1. clean (101) face of TiO2 in the anatase structure, surface O atom (bonded to 3 Ti, and to Hf of the adsorbate; 1.2 Å below the adsorbate-free surface's top heavy atom; one of 2 alike) beside the adsorbed product of the step HfCl3* → HfCl2* + Cl* (earlier: HfCl4 dissociates at its bond to Cl), surface concentration Γ = 0.86 nm⁻²: r2SCAN+rVV10 (remark: the product may have lower forms) smallest bond length d(O–Ti) 2.02 angstrom, longest O–Ti bond length 2.19 angstrom, O–Hf bond length to the adsorbate 2.24 angstrom